Computed values

r2SCAN molecular dynamics predicts that the recoil ejection of SiBr from the surface of β-Si3N4(0001) with 6.0 NH2 and 6.0 NH per nm², then modified (NH2 replaced by Br: 0.7 per nm²) (kick along the outward normal to the group SiBr as a whole, which has 3 Si-N bonds to the surface and whose Si lies 2.30 Å below the highest atom, 1.50 nm² cell at 0 K) (remark: not checked against measurements) has an est. post-escape outward K.E. of Si (recoil energy 64.16 eV) of 0.73 eV and an est. post-escape outward K.E. of Si (recoil energy 67.78 eV) of 2.64 eV. r2SCAN molecular dynamics predicts that the recoil ejection of SiBr from the surface of Br-modified (100) Si (2×1 reconstruction, starting termination of one H per dimer atom, 1.7 Br-for-H substitutions per nm²) (COM kick to SiBr along the outward normal, 3 Si-Si bonds to slab, group's Si at depth 2.08 Å from topmost atom, A_cell = 1.18 nm², T = 0 K) (remark: not checked against measurements) has an est. post-escape outward K.E. of Si (recoil energy 19.06 eV) of 0.04 eV, an estimated kinetic energy of outward center-of-mass motion of escaped SiBr for a recoil of 20.13 eV of 9.39 eV and an estimated kinetic energy of outward center-of-mass motion of escaped SiBr for a recoil of 22.46 eV of 12.65 eV.